Calculated properties

crystal & symmetry & case & method & remark & result \\
\hline
Ruddlesden-Popper-type Ba4Sn3O10 & - & I4/mmm symmetry, relaxed to zero stress, a ≤ b along the ideal RP parent axes & DFT (LDA) & the same calculation in PBEsol on the r2SCAN+rVV10 structure missed its lab check & electronic contribution to the permittivity along a 4.56; high-frequency dielectric constant along b 4.56; ε_∞ along c 4.62 \\
TiN (100) surface, bare before adsorption, with 2.8 × 10¹⁴ O atoms/cm² adsorbed & - & removal of one surface atom as TiO(g), 0.71 nm² slab cell & RPBE//r²SCAN+rVV10 & not checked against measurements; a rebuilt layer, which a real surface needn't reach; an upper bound & energy cost of removal at the easiest site found, with any ligands abstracted from the surface 5.98 eV \\
gas-phase protolysis Pt(MeCp)(CH3)3 + CH3OH → Pt(CH3O)(MeCp)(CH3)2 + CH4 & - & - & r²SCAN-D4//ωB97X-D3(BJ) & the same calculation in ωB97M-V missed its lab check on transition metals' reaction enthalpies & heat of reaction ΔH at 298 K 7.2 kJ mol⁻¹ \\
4H-SiC & P6_3mc, hexagonal & nickel at the carbon position (Ni_C), 2a site, CN = 4 (Si), d_avg = 1.89 Å & r²SCAN with HSE06 band edges & less sure for a partly filled d or f shell; the host's gap may be too narrow; this method missed its lab check & charge-state transition level (+2/+1) referenced to the VBM 1.52 eV; charge-state transition level (+2/+1) under the CBM 1.62 eV; charge-state transition level (+1/0) referenced to the VBM 2.04 eV; charge-state transition level (+1/0) under the CBM 1.10 eV; charge-state transition level (0/-1) referenced to the VBM 2.80 eV; charge-state transition level (0/-1) under the CBM 0.34 eV \\
B2 ScRu & - & - & r²SCAN+SOC & not checked against measurements & Fermi surface area (both spin channels included) 46.2 Å⁻²; Fermi velocity averaged over the Fermi surface 7.54 ×10⁵ m/s; Fermi-level DOS per atom 0.750 states/(eV atom) \\
amorphous In-Ga-Zn oxide (In:Ga:Zn = 1:1:2) & - & O atom (bonded to 1 In and 3 Zn; 3.74 Å from the defect) at interstitial H (charge +1; as a hydroxyl; nearest metals Zn at 2.3 Å, Zn at 2.5 Å, Ga at 2.5 Å, In at 2.9 Å and Ga at 3.0 Å) & DFT-r2SCAN & such values missed their lab check; a learned potential made the glass & ¹⁷O NMR quadrupolar coupling parameter C_Q -2.72 MHz; asymmetry parameter of the nuclear quadrupole interaction 0.84 \\
gas-phase DEA pathway of SiH(NH2)3 with SiH(NH2)2⁻ as the ionic fragment and NH2 as the neutral fragment & - & - & CCSD(T)//ωB97X-D3(BJ) & not checked against measurements & thermodynamic threshold energy at 0 K 3.92 eV \\
reaction of adsorbed Al(CH3)3Cl with adsorbed MoCl4 to form adsorbed Al(CH3)2Cl and Mo(CH3)Cl4 on Mo(321) & - & - & harmonic transition-state theory on optB88-vdW//rev-vdW-DF2 & the same calculation in rev-vdW-DF2 missed its lab check on barriers; the barrier may be far too high, as the path may not begin at the reactant's lowest pose; only an estimate, as no saddle converged; further bonds break past the saddle & log10(k_f/s⁻¹) at 200 °C, per site at unit coverages -2.3; log10(k_f/s⁻¹) at 300 °C, per site at unit coverages 0.4; log10(k_f/s⁻¹) at 400 °C, per site at unit coverages 2.2; log10 of the backward rate constant in site⁻¹ s⁻¹ at 300 °C and unit coverages -1.1 \\
hydroxylated rutile SnO2(110), with 4.7 terminal OH and 4.7 bridging OH per nm², after adsorbing 3.1 HF per nm² & - & 1.29 nm² cell & r²SCAN+rVV10 & sensitive to the slab's thickness & shift of the vacuum level from the unmodified surface, relative to the potential deep in the slab -0.09 eV \\
amorphous SiO2 with 4.1 OH per nm² & - & reaction O-H* + Ru(EtCp)(NC4H4) → O-Ru(EtCp)* + pyrrole (Ru(EtCp)(NC4H4) = (ethylcyclopentadienyl)(pyrrolyl)ruthenium), 1.45 nm² cell & r²SCAN+rVV10 & one patch of a glass that a learned potential made; the slab has a lower form & H–N separation at the saddle point for the bond that forms 1.05 angstrom; Ru–O separation at the saddle point for the bond that forms 2.64 angstrom; d_TS(O–H) of the bond cleaved in the reaction 1.65 angstrom; d_TS(Ru–N) of the bond cleaved in the reaction 2.71 angstrom; smallest of the 4 scissile ruthenium–carbon bond distances at the transition state 2.17 angstrom; longest of the 4 scissile Ru–C bond lengths in the TS geometry 2.65 angstrom \\
a free-standing (101) film of 8 cation layers cut from polar orthorhombic (Pca21) Hf0.5Zr0.5O2 & - & polar axis c, Hf and Zr in alternate planes, in-plane lattice relaxed, with areas as cut, bare, faces named by its polarization as cut & HSE06 on r²SCAN+rVV10 geometries & not checked against measurements; the film left that phase as it relaxed, and what it became depends on the search & slab energy in excess of the bulk crystal divided by the total area of both surfaces 1.046 J m-2; energy above the bulk monoclinic (P21/c) polymorph 366.9 meV per cation; vacuum level difference between the polar faces (positive minus negative) 0.19 eV \\
NaCl-type AlN with 25% Ca and 25% Zr substitution on the cation sublattice & - & cell and ions relaxed to zero stress, single Al24Ca12Zr12N48 SQS cell & DFT-PBEsol & not checked against measurements & lattice parameter a 4.454 angstrom \\
Si2Cl6(ads) → SiCl2SiCl3(ads) + Cl(ads) on CoSi(100) with mixed Co/Si termination & - & - & rev-vdW-DF2 & this method missed its lab check & activation energy from the adsorbed reactant 0.16 eV; saddle-point energy with respect to the gaseous reactant -1.58 eV \\
β-Ga2O3 & - & aluminum–hydrogen defect pair (Al_Ga–H_i), charge +1, on the Ga site with 6 O at 1.94 to 2.08 Å, atom: O with 1 H at 0.98 Å and 3 Ga at 1.94 to 2.14 Å, 1.0 Å from the defect & HSE06 ΔSCF on r²SCAN geometries & such values missed their lab check & O 1s XPS chemical shift vs. the equivalent site in the defect-free crystal 2.69 eV; O 1s XPS chemical shift vs. the mean of all oxygen sites in the defect-free crystal 2.46 eV \\
TiSi2 & Fddd, orthorhombic & 0.2 at% Ti above stoichiometry, a = short axis, b = intermediate axis, c = long axis & r²SCAN + dilute-defect thermodynamics & this method missed its lab check on diffusion in compounds; a lower path may exist & effective activation energy for divacancy-mediated diffusion along the b axis at 300 °C (formation + migration) 6.90 eV \\
gaseous Zr(OMe)3(OiPr) & - & - & PBE0-D3(BJ) & - & d(Zr-O), centre to ligand 1.925 angstrom; q_IAO of the central Zr 1.60 e; Bader charge of the central Zr atom 2.65 e \\
clean Si(001)-2×1 & - & reaction GeH3CH3(g) → GeH2CH3* + H* (dissociative adsorption) at neighbouring atoms of two dimers in one row (bare Si and bare Si), 2.36 nm² cell & HSE06-D3(BJ)//r²SCAN+rVV10 & not checked against measurements & pre-reaction adsorption energy, negative when bound -0.75 eV; reaction energy for the lowest-energy site found, from separated reactants to product -2.33 eV \\
β-Si3N4 & P6_3/m, hexagonal & magnesium–vacancy defect pair (Mg_Si–V_N), charge 0, spin 1/2, on the N site with 3 Si at a mean 1.73 Å, about Cs symmetry, nucleus: Si with 3 N at 1.69 Å, 3.42 Å from the atom with the most spin & DD-PBE0 on HSE06 geometries & this charge is never the stable one & Voronoi atomic spin population ρ 0.244 electrons \\
non-crystalline In-Zn oxide of metal composition In:Zn = 1:5 & - & Zn atom (with a share of the trapped electrons; neighbours O at 1.97, 1.98 and 2.00 Å; nearest metal In at 2.80 Å; 4.17 Å from the defect) at interstitial H (charge -1; as a hydroxyl; nearest metals Zn at 2.4 Å, Zn at 2.4 Å, Zn at 2.6 Å, Zn at 2.8 Å and Zn at 2.9 Å) & LAK ΔSCF on r²SCAN geometries & not checked against measurements; a learned potential made the glass; it may ionize in a larger cell; metals trap two of the electrons, and in HSE06 such forms are almost never as stable as charge +1; includes a lasting rearrangement of the glass; without the cell's charged background, about 0.2 eV higher per unit of positive charge & Zn 2p BE shift vs. mean Zn BE of the defect-free film -0.09 eV \\
gas-phase dissociation SnMe2Br⁺ → SnMe2 + Br⁺ & - & - & ωB97M-V//ωB97X-D3(BJ) & not checked against measurements & dissociation energy at 0 K 7.19 eV \\
amorphous InGaZnO4 of low density (5.53 g/cm³) & - & O atom (bonded to 2 Ga and 1 Zn; 3.79 Å from the defect) at interstitial H (charge -1; as a hydroxyl; nearest metals Zn at 2.5 Å, Zn at 2.5 Å, In at 2.6 Å, Ga at 2.7 Å and Ga at 2.9 Å) & LAK on r²SCAN geometries & such values missed their lab check; a learned potential made the glass; metals trap two of the electrons, and in HSE06 such forms are almost never as stable as charge +1 & ¹⁷O NMR quadrupolar coupling parameter C_Q 5.92 MHz \\
W(110) with adsorbed CH3Cl & - & - & rev-vdW-DF2 & - & d(Cl_ads–W_surf), shortest 2.57 angstrom; carbon–hydrogen bond length in the adsorbate 1.09 angstrom; carbon–chlorine bond length in the adsorbate 1.83 angstrom \\
Al3Sc & Pm-3m & Fe on Sc's site & RPBE on r²SCAN geometries & not checked against measurements & defect formation energy of dissolved Fe, chemical potentials fixed by bulk Fe and bulk Sc 2.16 eV \\
gas-phase dissociation Ir(allyl)(CO)3 → Ir(allyl)(CO)2 + CO & - & - & B2GP-PLYP-D3(BJ)//ωB97X-D3(BJ) & not checked against measurements & bond cleavage energy at 0 K 0.91 eV \\
monoclinic HfO2 & - & interstitial cobalt atom (Co_i), M_tot = 2 μ_B at q = +3, M_tot = 1 μ_B at q = +2 & DD-r²SCAN & such values missed their lab check & ΔE_rel at q = +3, initial geometry q = +2 0.91 eV; Huang–Rhys factor on the q = +3 potential energy surface, starting from the q = +2 structure 20; effective mode energy in charge state +3, one-dimensional +3/+2 configuration coordinate 38 meV; ΔE_rel at q = +2, initial geometry q = +3 0.93 eV; Huang–Rhys factor on the q = +2 potential energy surface, starting from the q = +3 structure 20; effective mode energy in charge state +2, one-dimensional +3/+2 configuration coordinate 38 meV \\
CaZnPb & P6_3/mmc, hexagonal & at the r2SCAN equilibrium geometry & r²SCAN+SOC + Boltzmann transport with a constant relaxation time & the same calculation in r2SCAN missed its lab check on Hall coefficients for a constant mean free path; the mean Hall coefficient's sign depends on the scattering that is assumed; so anisotropic that a polycrystal's value can lie far from the mean & 295 K ordinary Hall coeff. (low field, B along a, − for electrons, + for holes) 13.9 ×10⁻¹⁰ m³/C; R_H (ordinary, B → 0, B ∥ c, T = 295 K, negative if electron-like) 0.959 ×10⁻¹⁰ m³/C; ordinary Hall effect (OHE) coefficient averaged over orientations at 295 K (weak field, negative for electrons) 9.61 ×10⁻¹⁰ m³/C \\
the reaction CH2OH* → HCHO* + H* on Si-terminated MnP-type RhSi(011) (axes b < a < c) & - & - & optB88-vdW//rev-vdW-DF2 & not checked against measurements & ΔE_r (each adsorbed species calculated separately) -0.47 eV \\
Nb3Ir & Pm-3n, cubic & at the r2SCAN equilibrium geometry & DFT-HSE06 & - & Fermi velocity averaged over the Fermi surface 6.62 ×10⁵ m/s \\
NH3(ad) + I(ad) → NH2(ad) + HI(ad) on IrSi(011) (Si termination, b < a < c) & - & - & harmonic transition-state theory on r²SCAN+rVV10//rev-vdW-DF2 & the same calculation in rev-vdW-DF2 missed its lab check on barriers & log10(k_f/s⁻¹) at 200 °C, per site at unit coverages -3.2; log10(k_f/s⁻¹) at 300 °C, per site at unit coverages -0.3; log10(k_f/s⁻¹) at 400 °C, per site at unit coverages 1.8; log10 of the backward rate constant in site⁻¹ s⁻¹ at 300 °C and unit coverages 10.9 \\
hydroxyl-covered α-Al2O3(0001) surface bearing 15.3 bridging OH groups nm⁻² & - & reaction O-H* + ZnEt2 → O-ZnEt* + C2H6 (first ligand exchange), in-plane supercell area 1.37 nm² & RPBE//r²SCAN+rVV10 & not checked against measurements & pre-reaction adsorption energy, negative when bound 0.49 eV; energy of reaction between isolated reactants and isolated products -0.87 eV; reaction energy to the adsorbed product state, referenced to the separated reactants, before desorption -0.70 eV; energy needed to release the adsorbed product into the gas phase -0.17 eV \\
amorphous WO3 with 4.1 OH per nm² (a model of tungsten's native oxide) & - & tricarbonyl(trimethylenemethane)ruthenium adsorbed on a full inhibitor layer of (dimethylamino)trimethylsilane (bound by SiMe3(NMe2) + H* → SiC3H9* + C2H7N; 2.7 per nm²), 1.46 nm² cell & r²SCAN+rVV10 & not checked against measurements; one patch of a glass that a learned potential made & molecular adsorption energy (negative if bound) -0.48 eV \\
δ-ZnCl2(100) & - & reaction Zn* + 2 Cl* + PMe3(g) → Zn vacancy + ZnCl2(PMe3)(g) at a top Zn atom (originally bonded to 4 Cl), 1.82 nm² cell & r²SCAN+rVV10 & not checked against measurements & overall reaction energy, normalized per atom removed 1.41 eV \\